HSE06 predicts that Sn on Hf's site next to W on Hf's site in monoclinic HfO2 (space group P21/c) (charge -1, spin 1/2, about C1 symmetry, nucleus: O with 3 Hf at 2.12 to 2.19 Å and 1 Sn at 2.33 Å, 5.57 Å from the atom with the most spin) (remark: this charge is never the stable one; may be spin-contaminated) has a p-orbital spin population in the atom's PAW sphere of -0.054 electrons.

HSE06 predicts that a Si–Ga defect pair (Si<sub>Al</sub>–Ga<sub>Al</sub>) in corundum (Al<sub>2</sub>O<sub>3</sub>) (charge 0, spin 1/2, about C3 symmetry, nucleus: O with 4 Al at 1.86 to 2.00 Å, 3.09 Å from the atom with the most spin, mean of 3 alike) (remark: this charge is never the stable one) has a p-orbital spin population in the atom's PAW sphere of 0.001 electrons.

HSE06 gives a Ge–Fe defect pair (Ge<sub>Ga</sub>–Fe<sub>Ga</sub>) in beta-Ga<sub>2</sub>O<sub>3</sub> (charge 0, spin 2, on the Ga site with 4 O at a mean 1.84 Å and the Ga site with 6 O at a mean 2.00 Å, about C1 symmetry, nucleus: O with 2 Ga at 1.79 to 1.90 Å and 1 Fe at 2.06 Å, 2.06 Å from the atom with the most spin) a p-orbital spin population in the atom's PAW sphere of 0.031 electrons.

HSE06 gives Ir on the Zr site in monoclinic ZrO<sub>2</sub> (charge +1, spin 1, about C1 symmetry, nucleus: O with 1 Ir at 1.98 Å and 3 Zr at 2.22 to 2.39 Å, 1.98 Å from the atom with the most spin) (remark: the ground state is unsure) a p-orbital spin population in the atom's PAW sphere of 0.102 electrons.